With r2SCAN, we obtain for Ir4CuAuZn6 in C2/m a volume of 13.7 Å³ per atom.
With r2SCAN+D3(BJ), we obtain for the Mn_{Sb} defect (5-fold site) in stibnite Sb2S3 in No. 62 (1 in 16) a calculated widest gap near the Fermi level of 0.677 eV and a calculated gap between filled and empty levels of 0.483 eV. In the lab, undoped Sb2S3 (Pnma) shows a band gap of 1.63 eV (300 K, direct).
With r2SCAN+rVV10, we obtain for a neutral O interstitial in ZrMnZn4 in F-43m (24-atom cell) a density of states within about 0.4 eV of the Fermi level of 0.473 states/eV per atom, a spin polarisation near the Fermi level of -22.59 %, a net spin moment of the cell of 7.611 μB and a largest spin moment on one atom of 3.631 μB.
Calculations on the F_{O} defect in orthorhombic Cs2IrOCl5 in No. 63 (1 in 4) with HSE06 (remark: doubtful) yield a calculated widest gap near the Fermi level of 1.697 eV.